crystal  symmetry  method  D_calc [g cm⁻³]  formation energy ΔE_cp relative to the most competing phases [meV per atom]
Ca7Zn24PtO32  #1  B3LYP  4.94  107